DFT results

Compound, System, Theory, Remark, Result
"AlN(10-10) with coadsorbed OH and H, one on each first-layer Al and N atom, respectively", "Si atom (bonded to 4 Cl, and to 2 O of the surface) of intact adsorbed SiCl4, areal coverage of 1.08 per square nanometer", r2SCAN ΔSCF on r2SCAN+rVV10 geometries, "not checked against measurements; the surface is metastable, as it has a lower form; at best metastable, as a reacted form is lower", Si 2p3/2 binding energy shift relative to Si bonded to 4 Cl in gas-phase SiCl4 -2.15 eV; initial-state contribution to the silicon 2p3/2 chemical shift from silicon with 4 bonded chlorine neighbours in SiCl4 vapour -0.87 eV; core-hole screening part of the Si 2p3/2 CLS relative to Si coordinated to 4 Cl in an isolated SiCl4 molecule -1.28 eV
regular Si-O bond near the interface of HfO2/nitrided SiO2 on Si(001), "1.4 Å into the amorphous SiO2 from interface 2, the first interface of SiO2 with HfO2, total charge 0, reaction: Si-O + H2 → Si-H + H-O", r2SCAN + harmonic transition-state theory, "one path at one site in one model; an end point may not be fully relaxed; only H's modes are counted, with one too many at the saddle; no tunnelling; not checked against measurements", hydrogen/deuterium rate ratio of the back reaction at 125 °C 2.1; hydrogen/deuterium rate ratio of the back reaction at 400 °C 1.5